Calculated properties

PBEsol on HSE06 geometries run on 4H-silicon carbide [P6_3mc, No. 186], pair made of a substitutional arsenic impurity at the silicon site and a native carbon interstitial, 4H phase, S = 1/2 center at the Si h site, net charge 0 e, local symmetry close to Cs finished: total net spin on arsenic atoms = 0.02 electrons, total net spin on carbon atoms = 0.79 electrons, total net spin on silicon atoms = 0.19 electrons
PBEsol on HSE06 geometries run on gallium arsenide, pair made of a missing gallium atom and the hydrogen interstitial, 0 charge state, spin-1, near-Cs symmetry (remark: the ground state is unsure; not a gapped ground state in this method) finished: total net spin on arsenic atoms = 1.63 electrons, total net spin on gallium atoms = 0.34 electrons, total net spin on hydrogen atoms = 0.03 electrons
HSE06 hybrid DFT run on silicon, pair made of a substitutional arsenic impurity and a substitutional zinc impurity, +1 charge state, spin-1, near-C_3v symmetry (remark: the ground state is unsure; probably depends on the cell's size) finished: total net spin on arsenic atoms = 0.01 electrons, total net spin on silicon atoms = 1.76 electrons, total net spin on zinc atoms = 0.23 electrons
r2SCAN on HSE06 geometries run on alpha-quartz silica [P3_221, No. 154], pair made of a substitutional arsenic impurity at the silicon site and the fluorine interstitial, defect charge +1, electron spin 1/2, point symmetry ~C1 finished: total net spin on arsenic atoms = 0.00 electrons, total net spin on fluorine atoms = 0.50 electrons, total net spin on oxygen atoms = 0.51 electrons, total net spin on silicon atoms = -0.01 electrons